{"compound": "Ni2Si", "space_group": "Pmmn, orthorhombic", "system": "(010) surface plane, slab thickness = 5.6 Å", "method": "DFT-HSE06", "remark": "doubtful: it includes the strain energy of another functional's geometry", "E_surf [J/m2]": 2.0}
{"compound": "VGeO4", "space_group": "I4_1md, tetragonal", "system": "(110) surface plane, slab thickness = 6.6 Å", "method": "WC", "remark": "doubtful: it includes the strain energy of another functional's geometry", "E_surf [J/m2]": 1.0}
{"compound": "Nb2Mo3", "space_group": "P4/mmm, tetragonal", "system": "(110) surface plane, slab thickness = 4.5 Å", "method": "PET-OMAD-S (machine-learned potential)", "E_surf [J/m2]": 2.7}
{"compound": "ThNCl", "space_group": "P4/nmm, tetragonal", "system": "(100) surface plane, slab thickness = 12.1 Å", "method": "PET-MAD-S 1.6 (machine-learned potential)", "E_surf [J/m2]": 1.0}